SrTe, (110) film, about 9 Å thick, with Zn for the outermost Sr | HSE06 hybrid DFT | CBM depth below vacuum: 5.39 eV
rhombohedral ordered GeTe0.5Se0.5 in R3m, no. 160 | GGA-PBEsol | mean atomic volume: 24.0 Å³/atom